Calculated properties

Crystal, Symmetry, Case, Theory, Lattice constant a [Å], Lattice constant c [Å], Mean distance from the doped site to its 4 nearest neighbours [Å], Change in volume per atom [%]
Be4SeTe3, P-4m2, "Bi_Te center (site 1 of 2), 1/24 substitution", r2SCAN, 3.914, 11.11, 2.472, 0.166